Calculations on a single Bi adatom at an A step (with a square microfacet) of Ru(0001) with r2SCAN+rVV10 (remark: the slab's magnetism may be an artefact) yield a total-energy difference, adatom at the base of the step minus adatom on the terrace of -1.002 eV.